compound, case, method, remark, ⁷¹Ga C_Q [MHz], η (EFG)
amorphous In-Ga mixed oxide with a molar In-to-Ga ratio of 1:2, "Ga atom (bonded to 4 O; 2.49 Å from the defect) at interstitial H (charge -1; as H on metal; nearest metals In at 1.8 Å, Ga at 2.3 Å, Ga at 2.5 Å, In at 3.0 Å and In at 3.1 Å)", r2SCAN, such values missed their lab check; a learned potential made the glass; usually not the lowest form at this charge, 19.7, 0.88